r2SCAN meta-GGA gives Ga4Ir5SiO20 [Cmmm] a bulk modulus K of 234 GPa.
r2SCAN meta-GGA predicts that Zr2Si [I4/mcm] has a bulk modulus K of 132 GPa.
r²SCAN+rVV10 predicts that MgZnBe2Se3S [Pm] has a bulk modulus K of 71 GPa.
r2SCAN meta-GGA gives monoclinic CaYMgNbO₆ [P2₁, no. 4] a bulk modulus K of 159 GPa.
r²SCAN+rVV10 gives hexagonal HgMo₂Te₄ [P6̄m2, no. 187] a bulk modulus K of 36 GPa.
r2SCAN meta-GGA predicts that trigonal Ni₂SbTe [P3̄m1, no. 164] has a bulk modulus K of 114 GPa.
r²SCAN+U+rVV10 gives triclinic TiVO₄(OH) [P1̄, no. 2] a bulk modulus K of 124 GPa.
r2SCAN meta-GGA predicts that tetragonal MgRh₂Ga [P4/mmm, no. 123] has a bulk modulus K of 162 GPa.
r²SCAN+rVV10 predicts that rhombohedral K₄CdAs₂ [R3̄m, no. 166] has a bulk modulus K of 17 GPa.
r2SCAN meta-GGA gives La4Au3Ge [Pmm2] a bulk modulus K of 67 GPa.
r2SCAN meta-GGA predicts that tetragonal TaNbSb [P4/nmm, no. 129] has a bulk modulus K of 79 GPa.
r2SCAN meta-GGA predicts that orthorhombic Li₃Ta₈Ir₈Al₃Sn₅ [Pmm2, no. 25] has a bulk modulus K of 195 GPa.